Task: estimate the PBEsol on r2SCAN geometries result for vacancy-assisted Ge migration in NiAl in Pm-3m, No. 221 (on Al's site, paired with a vacancy of Al, rich limits set by the pure elements or spontaneous vacancies, ignoring other compounds) (remark: the same calculation in r2SCAN missed its lab check; an upper bound; diffusion in real samples may be far faster).
Answer: Ea for diffusion, equilibrium cv, Ni-rich 2.66 eV and Ea for diffusion, equilibrium cv, Al-rich 3.78 eV